{"formula": "indium copper manganese sulfide (In2CuMnS4)", "sg": "I-42m", "case": "thallium replacing indium (Tl_In), sublattice concentration 1/8", "xc": "PBEsol+DMFT", "largest paramagnetic-state d-shell local moment at long times [μ_B]": 4.382, "largest instantaneous d-shell magnetic moment [μ_B]": 4.434}
{"formula": "scandium cobalt arsenide (Sc2CoAs)", "sg": "Amm2", "xc": "PBEsol+DMFT", "largest paramagnetic-state d-shell local moment at long times [μ_B]": 0.260, "largest instantaneous d-shell magnetic moment [μ_B]": 1.443, "m*/m_band": 1.346}